Calculations on Nb2RbPSe10 (space group Pc, no. 7) with r²SCAN+rVV10 yield a number of electrons in occupied 4p states per Rb atom of 6.0, an occupied Rb 4p band center relative to the valence band maximum of -11.38 eV, a number of electrons in occupied 4d states per Nb atom of 4.1, an occupied Nb 4d band center relative to the valence band maximum of -2.79 eV, a number of electrons in occupied 3p states per P atom of 3.0 and a number of electrons in occupied 4p states per Se atom of 4.3.

With r²SCAN+rVV10, we obtain for C14H16CuN6S2 (space group Cmc21, no. 36) a number of electrons in occupied 1s states per H atom of 0.7, an occupied H 1s band center relative to the valence band maximum of -6.19 eV, a number of electrons in occupied 3p states per S atom of 4.3 and an occupied S 3p band center relative to the valence band maximum of -2.13 eV.

With r²SCAN+rVV10, we obtain for Ag2CsI2Br (space group P21/m, no. 11) a number of electrons in occupied 4p states per Br atom of 5.7 and an occupied Br 4p band center relative to the valence band maximum of -1.88 eV.

Calculations on MgMn6GaGe5 (space group Cm) with r2SCAN yield a number of electrons in occupied 4s states per Ge atom of 1.5, a Ge 4s-band center vs. E_F (occupied states) of -9.04 eV, a number of electrons in occupied 4p states per Ge atom of 3.1 and a Ge 4p-band center vs. E_F (occupied states) of -3.62 eV.

Calculations on SnGaPdSr (space group R3m, no. 160) with r2SCAN yield a number of electrons in occupied 5s states per Sn atom of 1.5, a Sn 5s-band center vs. E_F (occupied states) of -7.11 eV, a number of electrons in occupied 5p states per Sn atom of 2.9 and a Sn 5p-band center vs. E_F (occupied states) of -2.42 eV.

With r2SCAN, we obtain for InPt8Ba3 (space group R3m, no. 160) a number of electrons in occupied 5p states per In atom of 1.8 and an In 5p-band center vs. E_F (occupied states) of -3.96 eV.

With r2SCAN, we obtain for Ti3Fe5As4 (space group Pm) a number of electrons in occupied 4p states per As atom of 4.0 and an As 4p-band center vs. E_F (occupied states) of -5.06 eV.

With r2SCAN, we obtain for Zr2Y (space group Cmcm, no. 63) a number of electrons in occupied 4d states per Y atom of 2.2, an Y 4d-band center vs. E_F (occupied states) of -1.09 eV, a number of electrons in occupied 4d states per Zr atom of 3.0 and a Zr 4d-band center vs. E_F (occupied states) of -1.22 eV.

With r2SCAN, we obtain for La9In4 (space group I4/m) a number of electrons in occupied 5d states per La atom of 2.2, a La 5d-band center vs. E_F (occupied states) of -1.15 eV, a number of electrons in occupied 4f states per La atom of 0.1, a La 4f-band center vs. E_F (occupied states) of -0.75 eV, a number of electrons in occupied 5s states per In atom of 1.2 and an In 5s-band center vs. E_F (occupied states) of -5.29 eV.

Calculations on La3Ge5 (space group P-62c, no. 190) with r2SCAN yield a number of electrons in occupied 5d states per La atom of 2.2, a La 5d-band center vs. E_F (occupied states) of -2.16 eV, a number of electrons in occupied 4f states per La atom of 0.2, a La 4f-band center vs. E_F (occupied states) of -1.61 eV, a number of electrons in occupied 4s states per Ge atom of 1.3 and a Ge 4s-band center vs. E_F (occupied states) of -8.46 eV.

Calculations on TiZr2Te4 (space group C2/m, no. 12) with r²SCAN+rVV10 yield a number of electrons in occupied 4d states per Zr atom of 3.1, a Zr 4d-band center vs. E_F (occupied states) of -2.57 eV, a number of electrons in occupied 3d states per Ti atom of 2.9, a Ti 3d-band center vs. E_F (occupied states) of -1.66 eV, a number of electrons in occupied 5s states per Te atom of 1.7 and a Te 5s-band center vs. E_F (occupied states) of -11.88 eV.

Calculations on CoZnBi2O6 (space group R3, no. 146) with r²SCAN+U yield a number of electrons in occupied 6s states per Bi atom of 1.7, an occupied Bi 6s band center relative to the valence band maximum of -8.61 eV, a number of electrons in occupied 6p states per Bi atom of 1.3, an occupied Bi 6p band center relative to the valence band maximum of -4.05 eV, a number of electrons in occupied 3d states per Zn atom of 9.9 and an occupied Zn 3d band center relative to the valence band maximum of -5.15 eV.

Calculations on FeAs3O9 (space group Cc) with r²SCAN+U yield a number of electrons in occupied 2p states per O atom of 5.0 and an occupied O 2p band center relative to the valence band maximum of -2.58 eV.

Calculations on TaTeSe (space group P21/m, no. 11) with r²SCAN+rVV10 yield a number of electrons in occupied 4p states per Se atom of 4.3 and a Se 4p-band center vs. E_F (occupied states) of -4.04 eV.

Calculations on C4H7LiO6 (space group P21/c) with r²SCAN+rVV10 yield a number of electrons in occupied 1s states per H atom of 0.5, an occupied H 1s band center relative to the valence band maximum of -5.69 eV, a number of electrons in occupied 2p states per C atom of 2.4, an occupied C 2p band center relative to the valence band maximum of -4.61 eV, a number of electrons in occupied 2p states per O atom of 4.8 and an occupied O 2p band center relative to the valence band maximum of -2.76 eV.

With r²SCAN+U, we obtain for Pu2HgF7 (space group P-1, no. 2) a number of electrons in occupied 5d states per Hg atom of 10, a Hg 5d-band center vs. E_F (occupied states) of -4.23 eV, a number of electrons in occupied 6d states per Pu atom of 1.0, a Pu 6d-band center vs. E_F (occupied states) of -5.85 eV, a number of electrons in occupied 5f states per Pu atom of 4.8 and a Pu 5f-band center vs. E_F (occupied states) of -2.14 eV.

Calculations on Mo2NbGe6 (space group C222, no. 21) with r2SCAN yield a number of electrons in occupied 4p states per Ge atom of 2.6 and a Ge 4p-band center vs. E_F (occupied states) of -4.56 eV.

With r2SCAN, we obtain for KAgN4O12 (space group P21/c, no. 14) a number of electrons in occupied 2p states per O atom of 4.4 and an occupied O 2p band center relative to the valence band maximum of -3.12 eV.

Calculations on Pt3Co2Fe (space group Cmmm, no. 65) with r2SCAN yield a number of electrons in occupied 3d states per Fe atom of 6.5, a Fe 3d-band center vs. E_F (occupied states) of -3.80 eV, a number of electrons in occupied 3d states per Co atom of 7.6, a Co 3d-band center vs. E_F (occupied states) of -2.81 eV, a number of electrons in occupied 5d states per Pt atom of 9.0 and a Pt 5d-band center vs. E_F (occupied states) of -3.85 eV.

Calculations on Pt4FeY2Ge3 (space group P-4m2, no. 115) with r2SCAN yield a number of electrons in occupied 4s states per Ge atom of 1.4, a Ge 4s-band center vs. E_F (occupied states) of -9.66 eV, a number of electrons in occupied 4p states per Ge atom of 3.0 and a Ge 4p-band center vs. E_F (occupied states) of -4.10 eV.

With r2SCAN, we obtain for RuCo3Y2 (space group R-3m, no. 166) a number of electrons in occupied 4d states per Y atom of 2.3, an Y 4d-band center vs. E_F (occupied states) of -2.30 eV, a number of electrons in occupied 3d states per Co atom of 7.7, a Co 3d-band center vs. E_F (occupied states) of -2.28 eV, a number of electrons in occupied 4d states per Ru atom of 7.4 and a Ru 4d-band center vs. E_F (occupied states) of -2.48 eV.

Calculations on Zn3Sr2As2O2 (space group I4/mmm, no. 139) with r2SCAN yield a number of electrons in occupied 3d states per Zn atom of 10, an occupied Zn 3d band center relative to the valence band maximum of -7.08 eV, a number of electrons in occupied 4s states per As atom of 1.8, an occupied As 4s band center relative to the valence band maximum of -10.72 eV, a number of electrons in occupied 4p states per As atom of 4.7 and an occupied As 4p band center relative to the valence band maximum of -2.57 eV.

With r²SCAN+U, we obtain for SnNp2F11 (space group Ibam, no. 72) a number of electrons in occupied 6d states per Np atom of 1.0, a Np 6d-band center vs. E_F (occupied states) of -6.23 eV, a number of electrons in occupied 5f states per Np atom of 3.8, a Np 5f-band center vs. E_F (occupied states) of -1.30 eV, a number of electrons in occupied 5s states per Sn atom of 0.6 and a Sn 5s-band center vs. E_F (occupied states) of -9.65 eV.

With r2SCAN, we obtain for UMg2K3S6 (space group C2/m, no. 12) a number of electrons in occupied 3p states per K atom of 6.0, an occupied K 3p band center relative to the valence band maximum of -13.36 eV, a number of electrons in occupied 6d states per U atom of 2.6, a number of electrons in occupied 5f states per U atom of 2.8, an occupied U 5f band center relative to the valence band maximum of -0.83 eV and a number of electrons in occupied 3p states per S atom of 5.0.